First-principles data

According to HSE06+D3, a Te dopant on a Se site in silicon(IV) selenide (C2/m) (site fraction 1/24) has a calculated largest energy gap near the Fermi level of 2.814 eV and a calculated electronic gap between occupied and empty levels of 2.814 eV. In the lab, undoped SiSe2 (phase not stated) shows a band gap of 2.4 eV. According to DFT-PBEsol, Ca2LaZn3 (P4/mmm) has a bulk elastic modulus of 40 GPa. According to PBEsol+SOC, HoCu2In (Fm-3m) has a magnetic moment per atom of 0.91 μ_B/atom. According to DFT-r2SCAN, ordered Sn0.5Ge0.5O2 (I4_1md) has a calculated minimum direct band gap of 1.921 eV. According to PBEsol+DMFT, Ba2MnO4 (I4/mmm) (remark: not the ground state) has a long-time d-shell moment in the paramagnet (maximum over sites) of 2.974 Bohr magnetons and a largest instantaneous d-shell magnetic moment of 3.179 Bohr magnetons. According to DFT-PBEsol, As substituting for S (next to 1 Sn and 2 Ti) in a sheet of Hf2Ti2SnS10 (1 in 30) (remark: doubtful) has a work function of 5.96 eV. According to HISS+SOC, Sn4OF6 (P2_12_12_1) has a calculated minimum direct band gap of 4.858 eV. At the DFT-HSE06 level, an Ag dopant on a Mg site in MgY2Te4 (I4_1/amd) (site fraction 1/4) (remark: doubtful: it includes the strain energy of another functional's geometry) shows a substitution energy of 2.50 eV. At the AM05 level, a Sn dopant on a Ti site (site 1 of 2) in Ti4BiN2S (P-6m2) (site fraction 1/16) (remark: doubtful: it includes the strain energy of another functional's geometry) shows a substitution energy of 6.06 eV. According to DFT-r2SCAN, a neutral vacant Ti site (site 1 of 2) in Zr2Ti2CrN5 (I4mm) (cell size N_atoms = 50) (remark: not the ground state) has a mean density of states in a window of roughly ±0.4 eV centred on EF of 0.321 states/eV per atom, a spin polarisation near the Fermi level of 2.11 % and a largest local spin magnetic moment μ_spin of 2.616 Bohr magnetons. At the DFT-r2SCAN level, Mg3Sc2SiO8 (Cm) shows a conduction-band effective mass of 0.52 m0. At the DFT-r2SCAN level, Mg5Pd4Sn (P4/mmm) shows a lattice parameter a of 3.127 angstrom, a unit cell dimension c of 17.68 angstrom, a density ρ of 6.396 g cm⁻³, a mean NN distance of 2.764 angstrom and a shortest nearest-neighbor distance of 2.718 angstrom.